Simulation summary

the gas-phase protolysis HfCl3I + HI → HfCl2I2 + HCl / CCSD(T)//ωB97X-D3(BJ) (remark: the same calculation in ωB97M-V missed its lab check on transition metals' reaction enthalpies) / reaction enthalpy at 298 K: 11.7 kJ/mol
the gas-phase oxidative addition Rh(C2H4)2(acac) + CH3CH2I → Rh(C2H4)2(C2H5)(acac)I, acac: acetylacetonate / ωB97M-V//ωB97X-D3(BJ) / Eckart tunneling factor at the highest transition state (100 °C): 1.1 / Eckart tunneling factor at the highest transition state (200 °C): 1.1 / Eckart tunneling factor at the highest transition state (300 °C): 1 / Eckart tunneling factor at the highest transition state (400 °C): 1
cubic zinc blende GaN with As replacing 4.17% of the anions, no external stress, supercell composition Ga48N46As2 / DFT (PBEsol) (remark: not checked against measurements) / lattice constant a: 4.545 Å
amorphous SiO2 surface with 1.4 free OH/nm², etch step (*O)SiF3 + H2O(g) → *OH + SiF3(OH)(g) (H2O breaking the last Si-O back bond; once the site has reacted with 2 HF), initial d(Si-F) = 1.56, 1.57, 1.58 Å and d(Si-O) = 1.59 Å at the reacting Si, 1.59 Å bond broken, cell area 1.45 nm² / r2SCAN+rVV10 (remark: one patch of a glass that a learned potential made; one site of one small amorphous model; the surface is metastable, as it has a lower form) / Si-O distance at the transition state (a bond that the reaction forms): 1.71 Å / O-H distance at the transition state (a bond that the reaction forms): 1.27 Å / O-H distance at the transition state (a bond that the reaction breaks): 1.17 Å / Si-O distance at the transition state (a bond that the reaction breaks): 1.88 Å / lower bound on the transition state's imaginary frequency: 1151 cm-1
hydroxylated α-Al2O3(0001), with 15.3 bridging OH per nm², band of the Al-O stretch of O bonded to two Al and Hf (mixed with the bend of CH bonded to two C; one mode per cell) at the reacting site after the step O-H* + Hf(MeCp)2Me(OMe) → O-Hf(MeCp)2(OMe)* + CH4, 1.4 nm² cell / rev-vdW-DF2 (remark: the product may have lower forms) / mean length of the stretching bonds: 1.822 Å
TaN(100) (cubic, clean, distorted), C atom (in C12H30N4W; bonded to 3 H and C; one of 6 alike) of reacted W(NtBu)2(NMe2)2 (split into C10H24N3W (on N and Ta) and C2H6N (on Ta)), adsorbed at a surface density of 0.65 × 10¹⁴ per cm² / r2SCAN ΔSCF on r2SCAN+rVV10 geometries (remark: not checked against measurements; the thin slab distorts; the surface is metastable, as it has a lower form; the slab is probably too thin, so it may be 0.4 eV off; other products may be lower; the hole is probably overscreened in this small cell) / core-level C 1s binding-energy shift (relative to C bonded to 3 H and C in gaseous W(NtBu)2(NMe2)2, after adding the adsorbate-free surface's work function): -1.08 eV / final-state (screening) part of the C 1s shift (relative to C bonded to 3 H and C in gaseous W(NtBu)2(NMe2)2, after adding the adsorbate-free surface's work function): -1.72 eV
the reaction CH3C(C)NCCHN* → CH3C(C)NC* + HCN* on Al/Co-terminated CoAl(110) precovered with 3.3 AlCl per nm², 0.91 nm² cell / r2SCAN+rVV10//rev-vdW-DF2 (remark: the same calculation in rev-vdW-DF2 missed its lab check on clean surfaces' barriers; the barrier may be too high, as the path starts above the reactants' lowest state; the energy of spin polarization is rev-vdW-DF2's; the slab's lower magnetic state isn't used) / activation barrier from the adsorbed reactant: 1.35 eV / reverse activation barrier from the separately adsorbed products: 2.40 eV / energy of the transition state less that on the clean surface, both relative to the gas: -0.11 eV
a-InZnO (In:Zn = 1:5), O atom (bonded to 1 In and 3 Zn; 3.69 Å from the defect) at two interstitial H from a split H2 (charge 0; as one H on metal and a hydroxyl; the metals nearest to either H are Zn at 1.6 Å, Zn at 2.4 Å, Zn at 2.5 Å, In at 2.6 Å and In at 2.7 Å) / DFT (r2SCAN) (remark: not checked against measurements; a learned potential made the glass; includes a lasting rearrangement of the glass; with the core hole its sign may differ) / initial-state O 1s binding-energy shift (relative to its element's mean in the defect-free film): -0.11 eV / initial-state O 1s binding-energy shift (relative to the same atom without the defect): 0.15 eV
a single Zn adatom on Ag(100) / transition-state theory on r2SCAN+rVV10 (remark: this method missed its lab check on barriers; the prefactor is assumed, and may be tenfold off) / rate per path of exchange with a surface atom (25 °C): 11000 s⁻¹ / rate per path of exchange with a surface atom (100 °C): 600000 s⁻¹ / rate per path of exchange with a surface atom (250 °C): 5.6e+07 s⁻¹ / rate per path of exchange with a surface atom (400 °C): 6.9e+08 s⁻¹
beta-Ga2O3 (C2/m), C on O's site next to a vacancy of O, on the O site with 3 Ga neighbours at a mean 1.91 Å and the O site with 4 Ga neighbours at a mean 2.01 Å, net spin 1 μB at charge +1 and 0 μB at charge 0, in a metastable form at charge 0 / DD-r2SCAN (remark: one charge is never the lowest (negative U)) / mass-weighted displacement ΔQ between the charge states (+1/0): 3.37 amu^½ Å / largest displacement of an atom between the charge states (+1/0): 0.39 Å
monoclinic hafnia, In_{Hf}-H_{i}, charge -1, spin 1/2, about C1 symmetry, nucleus: In with 7 O at 2.09 to 2.37 Å, part of the defect, 4.22 Å from the atom with the most spin / DD-PBE0 on HSE06 geometries (remark: this charge is never the stable one; the isotropic part lacks core polarization) / isotropic ¹¹⁵In hyperfine coupling a: 5.55 MHz / axial ¹¹⁵In hyperfine coupling b (A∥ = a + 2b): 0.18 MHz
a single Mo adatom on Al(111) with Pd in a quarter of its top layer / RPBE (remark: the same calculation in r2SCAN+rVV10 missed its lab check on metal adatoms; the adatom is partly embedded, or the surface buckles under it; functionals disagree on its spin; the added element's arrangement is assumed) / adsorption energy from the free atom (negative if bound): -3.244 eV
O dangling bond with a single Si backbond near the SiO2/Si-strained Si0.5Ge0.5(001) interface, 5.3 Å into the amorphous SiO2 from interface 1, total charge 0, reaction: O-H + H′2 → O-H′ + HH′ / RPBE + transition-state theory with a kT/h prefactor (remark: one path at one site in one model; the products have a lower arrangement; the same calculation in HSE06 missed its lab check) / log10 of the zero-point-corrected reverse rate per second (at 125 °C): -22.0 / log10 of the zero-point-corrected reverse rate per second (at 400 °C): -7.5
bare, unpassivated (100) TiN, surface Ti atom (bonded to 5 N, and to Br of the adsorbate; level with the adsorbate-free surface's top heavy atom; one of 4 alike) beside intact adsorbed TiBr4, adsorbed at a surface density of 0.86 × 10¹⁴ per cm² / r2SCAN ΔSCF on r2SCAN+rVV10 geometries (remark: its lab check passed, but had no case like this) / core-level Ti 2p3/2 binding-energy shift (relative to the substrate's own line): 0.13 eV / initial-state part of the Ti 2p3/2 shift (relative to the substrate's own line): 0.18 eV / final-state (screening) part of the Ti 2p3/2 shift (relative to the substrate's own line): -0.05 eV
gas-phase proton-transfer reaction MoCl4 + CH3SH → Mo(CH3S)Cl3 + HCl / r2SCAN-D4//ωB97X-D3(BJ) (remark: the same calculation in ωB97M-V missed its lab check on transition metals' reaction enthalpies) / reaction enthalpy at 298 K: 7.2 kJ/mol
Ge–H bond of the SiGe model cluster GeH2(SiH3)–H oxidized by aqueous H2O2 in the presence of NH3, 3 additional explicit water molecules, 1 M preassociated etchant, single-step oxidation / ωB97M-V/SMD//B3LYP-D4 (remark: this method missed its lab check; probably too high, as this functional overestimates saddles with a long O-O bond) / Gibbs energy of the transition state relative to the separated reactants (Ge-O forms, H-O forms, Ge-H breaks, O-O breaks and H transfer, 25 °C): 159.9 kJ/mol